Q: What does optB88-vdW on rev-vdW-DF2 geometries give for an ordered monolayer of the sulfonic acid C18H38O3S (R-SO3H → RSO3* + ½ H2, R = octadecyl) on bare Rh(111) (remark: this kind of calculation missed its lab check)?
A: The surface density that minimises the energy per adsorbed molecule (3.22, 4.02 and 4.6 compared) is 4.60 molecules/nm².

Q: What does LAK on r2SCAN geometries give for a Ga atom (bonded to 5 O; 3.97 Å from the defect) at interstitial H (charge +1; as a hydroxyl; nearest metals Ga at 2.4 Å, In at 2.5 Å, In at 2.8 Å, In at 2.9 Å and In at 3.0 Å) in amorphous In-Ga-Zn-O (In:Ga:Zn = 3:2:1) (remark: such values missed their lab check; a learned potential made the glass)?
A: The ⁷¹Ga quadrupolar coupling constant C_Q is 15.9 MHz.

Q: What does RPBE//rev-vdW-DF2 give for the SiCl4* → SiCl3* + Cl* step on Si-terminated CoSi2(111) at a PF3 precoverage of 1.8 nm⁻² (1.12 nm² of surface per periodic cell)?
A: The transition-state energy relative to the gas-phase reactant is 1.87 eV and the coverage-induced shift of the transition-state energy from its clean-surface value, both relative to the gas phase is 0.24 eV.

Q: What does DFT-r2SCAN give for the Σ7 (0001) twist grain boundary in hcp Ti (remark: not checked against measurements; r2SCAN puts another bulk phase lower)?
A: The work of separation W_sep to relaxed, clean crystal surfaces is 3.56 J m-2.

Q: What does RPBE at r2SCAN's lattice give for Si-site Mg complexed with a C interstitial (Mg_Si–C_i) in 4H-carborundum (4H polytype, charge +1, Cs symmetry, local vibrational mode: the 2nd highest of 8) (remark: may lie within the host's longitudinal optical band)?
A: The harmonic frequency is 976 cm⁻¹.

Q: What does HSE06 ΔSCF on r2SCAN geometries give for Ga-site Cu (Cu_Ga) in cubic gallium monophosphide (charge -2, atom: P with 1 Cu at 2.27 Å and 3 Ga at 2.32 Å, 2.3 Å from the defect) (remark: such values missed their lab check, which had only other elements; one k-point can split like atoms by about 0.3 eV)?
A: The P 2p XPS chemical shift relative to the defect-free host is -1.08 eV.

Task: estimate the r2SCAN on HSE06 geometries result for O on P's site next to a vacancy of In in zinc-blende InP in F-43m (charge -1, spin 1/2, about Cs symmetry, nucleus: O with 3 In at 2.18 Å, part of the defect, 4.82 Å from the atom with the most spin).
Answer: ¹⁷O NQCC 6.84 MHz and atomic spin population (Voronoi partitioning) 0.001 electrons

Task: estimate the LAK on r2SCAN geometries result for an O atom (neighbours Ga at 1.92 Å (which has 3 O), Zn at 1.93 Å (4 O), In at 2.17 Å (6 O), In at 2.50 Å (4 O); 2.44 Å from the defect) at an O vacancy holding one H (charge -1; as H on metal; the missing O was bonded to 2 In and 2 Ga; nearest metals In at 1.6 Å, In at 2.1 Å, Ga at 2.2 Å, Ga at 2.3 Å and Zn at 3.4 Å) in amorphous In-Ga-Zn-O (In:Ga:Zn = 2:3:1) (remark: such values missed their lab check; a learned potential made the glass; metals trap two of the electrons, and in HSE06 such forms are almost never as stable as charge +1).
Answer: ¹⁷O quadrupolar coupling constant C_Q -2.62 MHz and η (EFG) 0.72

Task: estimate the PBE0-D3(BJ)/SMD//B3LYP-D4 result for the aqueous cleavage of the Si-N bond of Si(NH2)2(OH)-NHSiH3 (a cluster model of silicon nitride) by OH⁻ (6 further explicit waters, etchant at 1 mol/L, associative path) (remark: this method missed its lab check; the change with temperature is unreliable; ωB97M-V's Si-N barriers are far below those from measured etch rates).
Answer: log10(k_Eyring/s⁻¹) per bond at 80 °C with 1 mol/L etchant 3.4

Q: What does DD-r2SCAN give for O-site C complexed with Hf-site Y (C_O–Y_Hf) in hafnium dioxide in Pca21 (most favourable atomic arrangement for each defect charge) (remark: not checked against measurements)?
A: The P_min (q = -1, EF at VBM), lowest principal value of the elastic dipole tensor Pij (P > 0 for expansion) is 7.7 eV, the median eigenvalue of Pij for q = -1 and EF = Ev (positive = lattice expansion) is 13.0 eV and the largest principal value of the elastic dipole tensor in charge state -1 with the Fermi level at the VBM (positive for lattice expansion) is 26.0 eV.

Q: What does DFT-HSE06 give for As on Ga's site next to a vacancy of Ga in zinc-blende GaAs in F-43m (net spin 2 μB at charge +1 and 1 μB at charge 0) (remark: the same atoms are lower as another defect; the spin is unsure; such energies were too low in their lab check)?
A: The vertical photoluminescence energy for electron capture at charge +1 is 1.08 eV and the E_abs for hole photoemission to the valence band from q = +1 (vertical) is 0.27 eV.

Task: estimate the r2SCAN+rVV10 result for CH4/SrO-terminated tetragonal SrTiO3(001) (clean) (associative (non-dissociative) adsorption at 0.83 nm⁻²) (remark: the real surface's reconstruction is left out).
Answer: binding energy to the surface (negative if bound) -0.24 eV